DFT results

VRh2, (100) film, about 10 Å thick, with Cu for the outermost Rh by DFT-HSE06 -> calculated VBM–CBM gap 0.00 eV
BiCaClO2 (P2_1/m), (010) surface plane, 8.2 Å film by DFT-PBEsol -> calculated VBM–CBM gap 3.17 eV
Cu2NiTi, thin (010)-oriented layer, about 8 Å thick (on the ordered crystal's own axes), with Pt for the outermost Cu by DFT-HSE06 -> calculated VBM–CBM gap 0.00 eV
TaRhAl2 (P4/mmm), (110) surface, 4.1 Å film by DFT-r2SCAN -> calculated VBM–CBM gap 0.00 eV